When a Mo atom (bonded to 6 C, and to 2 Al of the surface) of intact adsorbed Mo(CO)6 on bare RuAl(110) (coverage 1.00 per nm²) is calculated with PBEsol ΔSCF on r2SCAN+rVV10 geometries (remark: its lab check passed, but had no case like this; its calibration, in a metal, may not carry over; at best metastable, as a reacted form is lower; less sure for a transition metal in a compound), the core-level Mo 3d5/2 binding energy (from the Fermi level, calibrated to one measured line) is 227.72 eV. We ran r2SCAN ΔSCF on r2SCAN+rVV10 geometries on a surface Mo atom (bonded to 10 Mo, and to O and Cl of the adsorbate; 0.2 Å above the adsorbate-free surface's top heavy atom) beside intact adsorbed MoO2Cl2 on clean Mo(110) (coverage 0.89 per nm²) (remark: its lab check passed, but had no case like this; partly dissociated, with a bond stretched by over 18%; at best metastable, as a reacted form is lower) and found that its core-level Mo 3d5/2 binding energy (from the Fermi level, calibrated to one measured line) is 228.10 eV, its core-level Mo 3d5/2 binding-energy shift (relative to the substrate's own line) is 0.20 eV, its initial-state part of the Mo 3d5/2 shift (relative to the substrate's own line) is 0.38 eV and its final-state (screening) part of the Mo 3d5/2 shift (relative to the substrate's own line) is -0.18 eV. We ran r2SCAN ΔSCF on r2SCAN+rVV10 geometries on a Mo atom (in ClMoO2; bonded to 2 O and Cl, and to 2 O of the surface) of reacted MoO2Cl2 (split into ClMoO2 (on Hf and O) and Cl (on Hf)) on bare monoclinic HfO2(001) (coverage 0.95 per nm²) (remark: its lab check passed, but had no case like this; the surface is metastable, as it has a lower form; its calibration, in a metal, may not carry over; other products may be lower; less sure, as electrons probably drifted into a level that the hole pulls down; functionals disagree widely; less sure for a transition metal in a compound) and found that its core-level Mo 3d5/2 binding energy (from the vacuum level of the adsorbate-free surface, calibrated to one measured line) is 237.95 eV. When a Mo atom (in ClMoO2; bonded to 2 O and Cl, and to 2 O of the surface) of the adsorbed product of the step MoO2Cl2 → MoO2Cl* + Cl* on hexagonal La<sub>2</sub>O<sub>3</sub> with a bare (0001) surface (coverage 0.83 per nm²) is calculated with HSE06 ΔSCF on r2SCAN+rVV10 geometries (remark: its lab check passed, but had no case like this; its calibration, in a metal, may not carry over; the product may have lower forms; a little less sure, as it converged slowly; functionals disagree widely; less sure for a transition metal in a compound), the core-level Mo 3d5/2 binding energy (from the vacuum level of the adsorbate-free surface, calibrated to one measured line) is 236.98 eV. When a Mo atom (bonded to 1 O at 2.08 Å and 8 Mo at 2.56 to 3.20 Å; in the electrode's outer plane) in a stack of a-Al<sub>2</sub>O<sub>3</sub> between two Mo(110) contacts (6.2 extra O/nm²) is calculated with PBEsol ΔSCF on r2SCAN geometries (remark: atoms' shifts narrowly missed their lab check; one small model of the interface; the stack has a lower, rebuilt form), the core-level Mo 3d5/2 binding energy (from the Fermi level, calibrated to one measured line) is 228.11 eV, the core-level Mo 3d binding-energy shift (relative to the mean line inside the electrode) is -0.02 eV, the initial-state part of the Mo 3d shift (relative to the mean line inside the electrode) is 0.01 eV and the final-state (screening) part of the Mo 3d shift (relative to the mean line inside the electrode) is -0.03 eV. When a Mo atom (in Cl2HMoO2; bonded to 2 O and 2 Cl, and to O of the surface) of the adsorbed product of the step O-MoOCl3* + H2O → O-MoOCl2(OH)* + HCl (earlier: MoOCl4 binds at O-H and loses Cl as HCl) on α-cristobalite SiO2(101) with 4.9 single silanols per nm² (coverage 0.61 per nm²) is calculated with HSE06 ΔSCF on r2SCAN+rVV10 geometries (remark: its lab check passed, but had no case like this; its calibration, in a metal, may not carry over; the product may have lower forms; less sure, as electrons probably drifted into a level that the hole pulls down; functionals disagree widely; less sure for a transition metal in a compound), the core-level Mo 3d5/2 binding energy (from the vacuum level of the adsorbate-free surface, calibrated to one measured line) is 239.90 eV. When a Mo atom (bonded to 2 O and 2 Cl, and to 2 Al of the surface) of intact adsorbed MoO2Cl2 on clean Al(111) (coverage 0.91 per nm²) is calculated with PBEsol ΔSCF on r2SCAN+rVV10 geometries (remark: its lab check passed, but had no case like this; partly dissociated, with a bond stretched by over 18%; its calibration, in a metal, may not carry over; at best metastable, as a reacted form is lower; less sure for a transition metal in a compound), the core-level Mo 3d5/2 binding energy (from the Fermi level, calibrated to one measured line) is 228.49 eV. We ran LAK ΔSCF on r2SCAN geometries on a Mo atom (bonded to 10 Mo at 2.57 to 3.19 Å and 1 Hf at 3.52 Å; in the electrode's outer plane) in a stack of monoclinic-phase HfO<sub>2</sub>(010) capacitor with Mo(110) electrodes and 5.6 excess O atoms per nm² (remark: atoms' shifts narrowly missed their lab check; one small model of the interface) and found that its core-level Mo 3d5/2 binding energy (from the Fermi level, calibrated to one measured line) is 227.82 eV and its core-level Mo 3d binding-energy shift (relative to the mean line inside the electrode) is -0.37 eV.